At the r2SCAN meta-GGA level, cubic RbTe₂O₆ (No. 227) shows a volumetric mass density of 5.18 g cm⁻³, a decomposition energy ΔEd (compound minus competing phases) of 13 meV/atom, a cohesive energy of 3.74 eV/atom and a D(EF) of 0.04 per eV per atom.
At the r2SCAN meta-GGA level, monoclinic NiCa₃Li₂O₆ (No. 12) shows a volumetric mass density of 3.68 g cm⁻³, a decomposition energy ΔEd (compound minus competing phases) of 202 meV/atom and a cohesive energy of 4.84 eV/atom.
According to rev-vdW-DF2, rhombohedral AlSbB₂O₆ (No. 148) has a volumetric mass density of 4.41 g cm⁻³ and a decomposition energy ΔEd (compound minus competing phases) of 38 meV/atom.
At the r2SCAN meta-GGA level, monoclinic SnCs₂Si₃As₆ (No. 15) shows a volumetric mass density of 4.40 g cm⁻³, a decomposition energy ΔEd (compound minus competing phases) of 21 meV/atom and a cohesive energy of 3.33 eV/atom.